First-principles data

| formula | space group | case | theory | result | observed |
|---|---|---|---|---|---|
| MnAu4 | No. 87 | - | BEEF-vdW | N(E) within ~0.2 eV of EF 0.339 states/eV per atom; degree of spin polarisation around EF -14.95 %; maximum site-projected spin moment 4.097 Bohr magnetons | ordered moment 4.15 μB (for Mn) |
| MgZrRu4 | F-43m | on the lattice of MgZrCo4 | LAK | N(E) within ~0.2 eV of EF 0.744 states/eV per atom | - |
| CaPd3B | No. 99 | - | rev-vdW-DF2 | N(E) within ~0.2 eV of EF 0.372 states/eV per atom | - |
| Zn3TiRh4 | No. 123 | - | BEEF-vdW | N(E) within ~0.2 eV of EF 0.392 states/eV per atom | - |